DFT results

Task: estimate the r2SCAN + SOC result for hole transport in Cs₇Au₅O₂ in Immm, #71 (remark: The undoped crystal's own electrons and holes change the coefficient by 10 μV/K or more up to 10¹⁹ per cm³ at 900 K, and the second set's often at heavier doping and lower temperature too. Those values, of which some even have their sign reversed, hang on the gap, and on giving electrons and holes the same relaxation time. r2SCAN usually makes a gap too narrow. HSE06 gives these bands a gap of 1.71 eV).
Answer: highest power factor over relaxation time (300 K) 5.1 ×10¹⁰ W/(m K² s), highest power factor over relaxation time (600 K) 5.5 ×10¹⁰ W/(m K² s) and highest power factor over relaxation time (900 K) 5.0 ×10¹⁰ W/(m K² s)

Q: What does r2SCAN + SOC give for hole transport in BaZn(BO₃)F in P-6, #174?
A: The highest power factor over relaxation time (300 K) is 19 ×10¹⁰ W/(m K² s), the highest power factor over relaxation time (600 K) is 34 ×10¹⁰ W/(m K² s) and the highest power factor over relaxation time (900 K) is 36 ×10¹⁰ W/(m K² s).

Q: What does r2SCAN + SOC give for electrons as charge carriers in Ba₃As₂P in P-62m, #189 (remark: The undoped crystal's own electrons and holes change the coefficient by 10 μV/K or more up to 10¹⁸ per cm³ at 600 K and up to 10¹⁹ at 900 K, and the second set's often at heavier doping and lower temperature too. Those values hang on the gap, and on giving electrons and holes the same relaxation time. r2SCAN usually makes a gap too narrow. HSE06 gives these bands a gap of 0.91 eV)?
A: The highest power factor over relaxation time (with a coefficient of at least 100 microvolt per K, 600 K) is 16 ×10¹⁰ W/(m K² s).

Q: What does HSE06 + SOC give for electrons as charge carriers in Bi₃O₄F in P2/c, #13?
A: The highest power factor over relaxation time (with a coefficient of at least 100 microvolt per K, 300 K) is 3.1 ×10¹⁰ W/(m K² s) and the highest power factor over relaxation time (with a coefficient of at least 100 microvolt per K, 600 K) is 14 ×10¹⁰ W/(m K² s).